When the 3C polytype of SiC (F-43m) with nitrogen substituting for 3.7% of the silicon at a dopant density of 1.8×10²¹ cm⁻³ (periodic array of neutral dopants, at the undoped r2SCAN lattice, site symmetry 3m, no spin-orbit coupling) is calculated with HSE06 on r2SCAN geometries (remark: not checked against measurements; the valence band edge is ill-defined), the calculated mean energy of the majority-spin N p level in the gap (above the valence band edge) is 1.02 eV, the calculated bottom of the majority-spin N p level in the gap (above the valence band edge) is 0.86 eV, the calculated top of the majority-spin N p level in the gap (above the valence band edge) is 1.30 eV, the occupation of the in-gap majority-spin N p state is 100 % and the share on N of the majority-spin N p level in the gap is 35 %.